First-principles data

Si at the (221)[1$\bar{1}$0] Σ9 STGB of bcc Mo (substituting for Mo, 3.36 solute atoms per nm²) was studied in r2SCAN meta-GGA, where its min. Si-Mo interatomic distance, d$_{min}$ equals 2.40 angstrom, its Si solute Bader net charge equals -0.56 e and its grain boundary expansion relative to the clean boundary, measured along the boundary normal equals -0.14 angstrom.